DFT results

| Formula | Symmetry | Functional | Formation energy [eV/atom] |
|---|---|---|---|
| Sr₃Ca₇Zn₄ | C2/m | r2SCAN | -0.09 |
| NaTl₃Pa₂S₆ | C2/m | r2SCAN+rVV10 | -1.29 |
| MnIF | P21/c | r2SCAN+U+rVV10 | -1.84 |
| C₁₈H₁₇ClO₂S | P1̄ | r2SCAN+rVV10 | -0.12 |
| LiGdTe2 | R-3m | r2SCAN+rVV10 | -1.50 |
| Tb2Rh3Ge5 | Ibam | r2SCAN | -0.85 |
| Zr₂Ta₃W | R3̄m | r2SCAN | 0.00 |
| K₂ScHBr₆ | P1̄ | r2SCAN+rVV10 | -1.60 |